DFT results

DFT (PBEsol) predicts that the (100) surface of CaMnCoP2 (space group I-4m2) (7.6 Å film) (remark: doubtful) has a density of states within about 0.2 eV of the Fermi level of 0.770 states/eV per atom.
DFT (PBE) predicts that the GaInAsSb(11-20) surface (space group P3m1) (8.7 Å thick film) has an ionization energy of 4.86 eV.